Simulation summary

Calculations on the (Mg_Si–H_i) defect complex in 4H-SiC (4H polytype, charge +1, spin 1, on the quasi-cubic site of Si, about Cs symmetry, nucleus: C with 3 Si at 1.85 to 1.86 Å and 1 Mg at 2.16 Å, 3.39 Å from the atom with the most spin) with HSE yield a ¹³C hyperfine tensor eigenvalue with the smallest absolute value of 2.24 MHz, an intermediate-magnitude principal value of the ¹³C hyperfine tensor of 3.52 MHz, a largest-magnitude principal value of the ¹³C hyperfine tensor of 54.2 MHz and a core contribution to A_iso(¹³C) of -20.2 MHz.
With HSE, we obtain for Cu_C in cubic diamond (C) (charge -1, spin 1, about C2v symmetry, nucleus: C with 4 C at 1.54 to 1.56 Å, 2.86 Å from the atom with the most spin, mean of 2 alike) a ¹³C hyperfine tensor eigenvalue with the smallest absolute value of 4.44 MHz, an intermediate-magnitude principal value of the ¹³C hyperfine tensor of 4.68 MHz, a largest-magnitude principal value of the ¹³C hyperfine tensor of 6.46 MHz and a core contribution to A_iso(¹³C) of -0.30 MHz.